Measurements on CaSe (Fm-3m) find a band gap of 3.85 eV (NaCl structure, 2 K, indirect, X-Gamma). HSEsol gives rock-salt CaSe (space group Fm-3m) a calculated bandgap energy of 2.85 eV.
r2SCAN predicts that NaCuMn3Se4 (space group Cmme) has a magnetic moment of 0.00 μB/atom.
r2SCAN+rVV10 predicts that ordered Rb0.5K0.5MgP (space group P4/nmm) has a magnetic moment of 0.00 μB/atom.
r2SCAN gives Nb4VGeB2 (space group I4/mcm) a ρ_calc of 7.77 g/cc, an energy above the lowest-energy combination of other phases of -26 meV atom⁻¹, an E_coh per atom of 6.54 eV per atom and a total density of states (TDOS) at E_F of 0.43 per eV per atom.
DD-r2SCANH with spin-orbit coupling gives ordered Cs0.5Na0.5Cu3S2 (space group R3m) a calculated bandgap energy of 2.11 eV.
r2SCAN gives RaN2 (space group C2/c) a calculated bandgap energy of 0.00 eV.
r2SCAN predicts that NpRh2Si2 (space group I4/mmm) has a maximum atomic magnetic moment μ_max of 3.63 μB, a spontaneous magnetization of 0.00 T, a magnitude of the spin polarization at the Fermi level of 0.0 % and an energy gain of the FM state over the most stable alternative spin configuration of -8 meV per magnetic atom.
r2SCAN+rVV10 predicts that CsTl2I5 (space group R3) has a ρ_calc of 5.08 g/cc and an E_coh per atom of 2.33 eV per atom.
HSE06 gives TlAgF6 (space group P4/mnc) a calculated smallest valence-to-conduction band separation at the same k-point of 3.32 eV.
r2SCAN+rVV10 predicts that Li2ZrP2 (space group P-3m1) has a magnetic moment of 0.00 μB/atom.
r2SCAN gives ThMnCuGe2 (space group P4/nmm) a magnetic moment of 0.00 μB/atom.
r2SCAN+rVV10 gives CsBaBiSnTe5 (space group Cmc2_1) a volume of 39.7 A^3/atom.